Simulation summary

## amorphous Si3N4 with 4.3 NH2 and 4.3 NH per nm², reaction N-H* + Hf(MeCp)2Me(OMe) → N-Hf(MeCp)2Me* + MeOH (Hf(MeCp)2Me(OMe) = methoxo(methyl)bis(methylcyclopentadienyl)hafnium) at a full inhibitor layer of acetic acid (bound by AcOH + NH2* → C2H3O2* + NH3; 4.3 per nm²), less one molecule per cell,, 1.16 nm² cell, gas at 10 Pa
transition-state theory on r2SCAN+rVV10 results
remark: not checked against measurements; a spectator ligand has slipped on or left its metal; its edge-sharing tetrahedra may be unusually reactive; one patch of a glass that a learned potential made; the slab has a lower form; with estimated vibrations
lg(r_net / s⁻¹) per site, competing pathways excluded, T = 150 °C: -21.9
lg(r_net / s⁻¹) per site, competing pathways excluded, T = 250 °C: -18.7
lg(r_net / s⁻¹) per site, competing pathways excluded, T = 350 °C: -16.5

## amorphous HfO₂ film surface with an areal OH density of 6.7/nm², reaction O-H* + HfCp(NMe2)3 → O-Hf(C5H5)(NMe2)2* + HNMe2 (HfCp(NMe2)3 = (cyclopentadienyl)tris(dimethylamido)hafnium) at a full inhibitor layer of methanesulfonic acid (bound by MeSO3H + OH* → CH3SO3* + H2O; 4.2 per nm²), less one molecule per cell,, 1.19 nm² cell, gas at 10 Pa
transition-state theory on HSE06-D3(BJ)//r2SCAN+rVV10 results
remark: not checked against measurements; a spectator ligand has slipped on or left its metal; an unconfirmed saddle; one patch of a glass that a learned potential made; the reference layer relaxed to a lower form; with estimated vibrations
lg(r_net / s⁻¹) per site, competing pathways excluded, T = 150 °C: -16.6
lg(r_net / s⁻¹) per site, competing pathways excluded, T = 250 °C: -14.8
lg(r_net / s⁻¹) per site, competing pathways excluded, T = 350 °C: -13.6

## clean Ru(0001) surface, reaction [C6H5N]H* + AlEt3 → [C6H5N]AlEt2* + C2H6 (AlEt3 = triethylaluminium) at a full inhibitor layer of aniline (bound by aniline → C6H6N* + ½ H2; 1.9 per nm²), 1.57 nm² cell, gas at 10 Pa
transition-state theory on optB88-vdW//r2SCAN+rVV10 results
remark: not checked against measurements; a higher saddle may lie on the way; with estimated vibrations
lg(r_net / s⁻¹) per site, competing pathways excluded, T = 150 °C: 0.0
lg(r_net / s⁻¹) per site, competing pathways excluded, T = 250 °C: 2.5
lg(r_net / s⁻¹) per site, competing pathways excluded, T = 350 °C: 3.4

## bare W(110), reaction [C7H5O]* + Hf(NMe2)4 → NMe2* + [C7H5O]Hf(NMe2)3* (Hf(NMe2)4 = tetrakis(dimethylamido)hafnium) at a full inhibitor layer of benzaldehyde (bound by benzaldehyde → C7H5O* + ½ H2; 2.0 per nm²), 1.48 nm² cell, gas at 10 Pa
transition-state theory on rev-vdW-DF2//r2SCAN+rVV10 results
remark: not checked against measurements; an unconfirmed saddle; the product can fall back, so it assumes a further step that takes 1 s; with estimated vibrations
lg(r_net / s⁻¹) per site, competing pathways excluded, T = 150 °C: -9.1
lg(r_net / s⁻¹) per site, competing pathways excluded, T = 250 °C: -9.9
lg(r_net / s⁻¹) per site, competing pathways excluded, T = 350 °C: -11.4